When neutral antisite magnesium on the indium sublattice in Mg₃Rh₂PdIn₃ (space group P6̄2m, no. 189) (27 atoms per supercell) is calculated with HISS, the electronic DOS in a window of about ±0.4 eV centered on the Fermi energy is 0.330 states/eV per atom.
When tin substituting for nickel in infinite-layer LaNiO₂ (substituted fraction x = 1/8) is calculated with DFT-PBEsol, the electronic DOS in a window of about ±0.4 eV centered on the Fermi energy is 0.223 states/eV per atom, the spin polarisation near the Fermi level is -16.27 %, the total magnetization of the cell is 0.242 μ_B and the maximum spin magnetic moment on a single atom is 0.738 μ_B.
We ran DFT-r2SCAN on calcium substituting for barium in Ba₂Sr₂Zn (space group I4/mmm, no. 139) (25% Ca doping) and found that its electronic DOS in a window of about ±0.4 eV centered on the Fermi energy is 1.051 states/eV per atom.
When Sc2ZrZn (space group P4/mmm) is calculated with DFT-r2SCAN, the electronic DOS in a window of about ±0.4 eV centered on the Fermi energy is 0.968 states/eV per atom.
When Ca substituting for V in spinel MgV2O4 (space group Fd-3m) (25% Ca) is calculated with mBEEF (remark: not the ground state; doubtful: the cells may differ in a second way, such as a distortion that only some of them made, so their differences needn't come from the stated change), the electronic DOS in a window of about ±0.4 eV centered on the Fermi energy is 0.334 states/eV per atom.
When Ru substituting for Fe in Fe2O3 (space group R-3c) (1 in 16) is calculated with DFT-HSE06 (remark: doubtful: the cell isn't fully relaxed), the electronic DOS in a window of about ±0.4 eV centered on the Fermi energy is 0.001 states/eV per atom, the total magnetization of the cell is 16 μ_B and the maximum spin magnetic moment on a single atom is 0.960 μ_B.
When cubic perovskite BaNbO₃ is calculated with DFT (LDA), the electronic DOS in a window of about ±0.4 eV centered on the Fermi energy is 0.250 states/eV per atom.
We ran DFT-HSE06 on F substituting for C (next to 6 Ta) in Ta3Ti2V2C7 (space group R-3m) (4.76% F) and found that its electronic DOS in a window of about ±0.4 eV centered on the Fermi energy is 0.215 states/eV per atom.